Computed values

TiSi2 (Fddd), lithium diffusing by the vacancy mechanism, Si-substitutional, in a pair with V_Si, axes chosen so that c > b > a, rich limits at Δμi = 0 or zero vacancy formation energy, whichever is reached first, without other compounds; r²SCAN (remark: this method missed its lab check; diffusion in real samples may be far faster); activation energy of diffusion with equilibrium vacancies, Ti-rich: 2.30 eV; activation energy of diffusion with equilibrium vacancies, Si-rich: 3.09 eV